Simulation summary

tetragonal Pt4Cu3Sn in I4/mmm by optB88-vdW → density of states within about 0.4 eV of the Fermi energy 0.359 states/eV per atom
trigonal Zr8Al2C3N3 in P-3m1 by MVS → density of states within about 0.4 eV of the Fermi energy 0.260 states/eV per atom
rhombohedral Mg4Pt2PdAu in R-3m by SCAN → density of states within about 0.4 eV of the Fermi energy 0.316 states/eV per atom
monoclinic HfW2TiSi4 in Pm, Sb(Si) center (site 1 of 4), site fraction 1/16 by r2SCAN meta-GGA → density of states within about 0.4 eV of the Fermi energy 0.363 states/eV per atom
tetragonal Zr4RuPd in P4/mmm, V(Zr)^{0} center (13-fold site), supercell size: 24 atoms by optB88-vdW → density of states within about 0.4 eV of the Fermi energy 0.998 states/eV per atom
orthorhombic Cu2ZnSnSe2Te2 in Fmm2, V(Se)^{0} center, supercell size: 32 atoms by r2SCAN meta-GGA → density of states within about 0.4 eV of the Fermi energy 0.137 states/eV per atom
monoclinic AgCuSnTe3 in P2_1/m, H(i)^{0} center, supercell size: 24 atoms by r²SCAN+rVV10 → density of states within about 0.4 eV of the Fermi energy 0.351 states/eV per atom
rhombohedral CaScBi2 in R-3m, Sb(Bi) center, site fraction 1/14 by r2SCAN meta-GGA → density of states within about 0.4 eV of the Fermi energy 0.540 states/eV per atom